Simulation summary

GGA-PBEsol run on GaHg2CuTe2S2 (P1) finished: ΔH_f = -0.28 eV per atom
MACE-MPA-0 (machine-learned potential) run on Cu2CdSnS2Te2 (C2) finished: ΔH_f = -0.31 eV per atom
PET-MAD-S 1.6+D3(BJ) (machine-learned potential) run on Mg4RbPAs2 (P4/mmm) finished: ΔH_f = -0.83 eV per atom
GGA-PBEsol run on Hg2Cd3SeTe4 (R3m) finished: ΔH_f = -0.30 eV per atom
SCAN+rVV10 run on PtMo2Ti (P4_2/mmc) (remark: doubtful: it includes the strain energy of another functional's geometry) finished: ΔH_f = -0.46 eV per atom
GGA-PBEsol run on caesium arsenate (P6_3) finished: ΔH_f = -1.70 eV per atom [lab value: Cs3AsO4 (phase not stated): formation enthalpy -2.1616 eV/atom (298.15 K)]
AM05 run on CaCdPH (R-3m) (remark: doubtful: it includes the strain energy of another functional's geometry) finished: ΔH_f = -0.56 eV per atom
r2SCAN+rVV10 run on Nb2W2Ge3Si5 (P4mm) finished: ΔH_f = -0.26 eV per atom
MACE-MPA-0 (machine-learned potential) run on Zn2YSrSi2 (P-3m1) finished: ΔH_f = -0.54 eV per atom
DFT-LDA run on TiHf3CN3 (Pmmm) finished: ΔH_f = -2.10 eV per atom
GGA-PBEsol run on MgCd2HgTe4 (P3m1) finished: ΔH_f = -0.43 eV per atom
GGA-PBEsol run on MnCu2Ba2O2Se2 (I4/mmm) finished: ΔH_f = -1.43 eV per atom